DFT results

| formula | symmetry | case | theory | remark | result |
|---|---|---|---|---|---|
| Mn₄CoIr₇Al₄ | P4̄3m | - | SevenNet-0 (machine-learned potential) | - | arithmetic mean of the Voigt and Reuss shear moduli 21.55 GPa; E_Hill 62.70 GPa; C11 236.8 GPa; C12 225.5 GPa; C44 48.02 GPa; ν_VRH 0.454 |
| PbVO3 | Pnma | on the lattice of CaVO3 | DFT-r2SCAN | - | arithmetic mean of the Voigt and Reuss shear moduli 131.4 GPa; E_Hill 343.5 GPa; ν_VRH 0.307; vL (polycrystal) 7.004 km/s; speed of sound (shear waves, polycrystal) 3.695 km/s; Debye temperature from elastic constants 560.5 K |
| ThNF | R3̄m | - | SevenNet-0 (machine-learned potential) | - | arithmetic mean of the Voigt and Reuss shear moduli 46.69 GPa; E_Hill 122.9 GPa; C11 216.0 GPa; C12 108.1 GPa; C13 68.33 GPa; C33 131.5 GPa |
| TaRu₄Al₃ | P4/mmm | - | PET-OMAD-S (machine-learned potential) | - | arithmetic mean of the Voigt and Reuss shear moduli 107.8 GPa; E_Hill 277.4 GPa; C11 367.6 GPa; C12 129.8 GPa; C13 150.4 GPa; C33 354.1 GPa |
| SnTiBr₆ | C2/m | - | PET-OMat-S+D3(BJ) (machine-learned potential) | - | arithmetic mean of the Voigt and Reuss shear moduli 9.86 GPa; E_Hill 25.09 GPa; ν_VRH 0.272 |
| La₄PSe₃ | I4/mmm | - | PET-MAD-S 1.6 (machine-learned potential) | - | arithmetic mean of the Voigt and Reuss shear moduli 36.28 GPa; E_Hill 92.74 GPa; C11 170.8 GPa; C12 23.12 GPa; C13 19.58 GPa; C33 161.3 GPa |
| La₂YSnSb | Pmc2₁ | - | PET-MAD-S 1.6 (machine-learned potential) | - | arithmetic mean of the Voigt and Reuss shear moduli 27.08 GPa; E_Hill 69.05 GPa; ν_VRH 0.275; vL (polycrystal) 3.733 km/s; speed of sound (shear waves, polycrystal) 2.080 km/s; Debye temperature from elastic constants 216.7 K |
| Pt₂Ag₃ | R3̄m | - | EAM (force field) | - | arithmetic mean of the Voigt and Reuss shear moduli 49.21 GPa; E_Hill 133.8 GPa; C11 284.8 GPa; C12 152.2 GPa; C13 107.0 GPa; C33 183.4 GPa |
| Hf₂N₂Se | P6₃/mmc | - | BEEF-vdW | - | arithmetic mean of the Voigt and Reuss shear moduli 71.57 GPa; E_Hill 186.5 GPa; C11 262.1 GPa; C12 139.9 GPa; C13 92.00 GPa |
| Co2Ag2GaSb | P-6m2 | - | MACE-MPA-0 (machine-learned potential) | - | arithmetic mean of the Voigt and Reuss shear moduli 31.01 GPa; E_Hill 85.08 GPa; C11 168.7 GPa; C12 84.30 GPa; C13 81.99 GPa; C33 160.2 GPa |
| Cr₂RhPt | Cmmm | - | MACE-MPA-0 (machine-learned potential) | not the ground state | arithmetic mean of the Voigt and Reuss shear moduli 124.4 GPa; E_Hill 301.4 GPa; ν_VRH 0.212; vL (polycrystal) 5.302 km/s; speed of sound (shear waves, polycrystal) 3.207 km/s; Debye temperature from elastic constants 440.0 K |
| TiTa₂Mo | P4₂/mmc | - | EAM (force field) | - | arithmetic mean of the Voigt and Reuss shear moduli 66.06 GPa; E_Hill 176.1 GPa; highest Γ-point phonon frequency of the simulation cell 260.2 cm^-1; relative energy vs. Fm3̄m ordering -2.914 meV atom⁻¹; ν_VRH 0.333; vL (polycrystal) 4.656 km/s |
| SbSc₃Se₆ | P2₁/m | - | PET-OMat-S+D3(BJ) (machine-learned potential) | - | arithmetic mean of the Voigt and Reuss shear moduli 28.12 GPa; E_Hill 72.86 GPa; ν_VRH 0.296; vL (polycrystal) 4.293 km/s; speed of sound (shear waves, polycrystal) 2.312 km/s; Debye temperature from elastic constants 270.0 K |
| Nb₅Ga₂C₃ | R3̄m | - | MACE-MPA-0 (machine-learned potential) | - | arithmetic mean of the Voigt and Reuss shear moduli 100.2 GPa; E_Hill 257.7 GPa; C11 317.6 GPa; C12 132.2 GPa; C13 149.4 GPa; C33 308.1 GPa |
| NS2 | Im-3 | - | rev-vdW-DF2 | - | arithmetic mean of the Voigt and Reuss shear moduli 6.67 GPa; E_Hill 17.42 GPa; C11 25.38 GPa; C12 9.60 GPa; C44 5.97 GPa |
| NbAg5Zn4 | P4/mmm | - | PET-OMat-S (machine-learned potential) | - | arithmetic mean of the Voigt and Reuss shear moduli 24.29 GPa; E_Hill 67.19 GPa; C11 142.4 GPa; C12 62.29 GPa; C13 89.66 GPa; C33 99.37 GPa |